Compound  Space group  System  Theory  Remark  Result
tetragonal B2NP  I-42d, #122  +1% biaxial strain in the (110) plane  GFN1-xTB (tight binding)  -  strain-induced change in total energy 3.166 meV/atom; average in-plane stress (tensile positive) 5.750 GPa
wurtzite GaN  P63mc  -3% uniaxial strain along [0001]  PBE+rVV10L  -  strain-induced change in total energy 11.08 meV/atom; stress along the uniaxial loading direction (positive for tension) -9.874 GPa
α-tin  -  +2.25% biaxial strain in the (110) plane, other dimensions held  GFN1-xTB (tight binding)  -  strain-induced change in total energy 14.22 meV/atom; average in-plane stress (tensile positive) 2.764 GPa
wurtzite ZnTe  P63mc  +2.4% uniaxial strain along [0001], other dimensions held  PET-OMAD-S+D3(BJ) (machine-learned potential)  -  strain-induced change in total energy 4.862 meV/atom; stress along the uniaxial loading direction (positive for tension) 2.343 GPa
SiC  P3m1  +2% uniaxial strain along [1-100]  PBEsol  -  strain-induced change in total energy 5.818 meV/atom; stress along the uniaxial loading direction (positive for tension) 8.681 GPa
cubic cadmium selenide  F-43m, #216  +1.6% biaxial strain in the (001) plane, other dimensions held  MACE-MPA-0 (machine-learned potential)  -  strain-induced change in total energy 3.861 meV/atom; average in-plane stress (tensile positive) 1.242 GPa
cubic Na2Te (sodium telluride)  Fm-3m, #225  +1.6% uniaxial strain along [110]  SCAN  -  strain-induced change in total energy 1.119 meV/atom; stress along the uniaxial loading direction (positive for tension) 0.669 GPa
InP (indium phosphide)  -  +1.5% biaxial strain in the (111) plane, other dimensions held  GFN1-xTB (tight binding)  -  strain-induced change in total energy 5.681 meV/atom; average in-plane stress (tensile positive) 2.198 GPa
gamma-titanium aluminide  -  +3% biaxial strain in the (001) plane, other dimensions held  optB88-vdW  doubtful  strain-induced change in total energy 21.52 meV/atom
ScInN2  P-4m2  +1% biaxial strain in the (001) plane  LDA  -  strain-induced change in total energy 1.175 meV/atom; average in-plane stress (tensile positive) 1.281 GPa
rock-salt cadmium oxide  -  +2.4% uniaxial strain along [111], other dimensions held  PET-MAD-S 1.6 (machine-learned potential)  -  strain-induced change in total energy 5.044 meV/atom; stress along the uniaxial loading direction (positive for tension) 5.143 GPa
φ-In2Ag  I4/mcm, #140  +0.5% biaxial strain in the (001) plane  PBEsol  doubtful  strain-induced change in total energy 0.509 meV/atom